DFT results

Formula  Space group  Case  Method  Remark  Result
CaAg3In2  P6/mmm  -  DFT-r2SCAN  -  shear modulus μ 30 GPa; Young modulus 77 GPa
PdBe3  I4/mmm  (112) surface  DFT-r2SCAN  on (112), O next to Be, H to Pd  DFT-r2SCAN reaction barrier for H2O dissociation from the adsorbed molecular precursor 0.67 eV; DFT-r2SCAN transition-state energy for bond cleavage in H2O -0.003 eV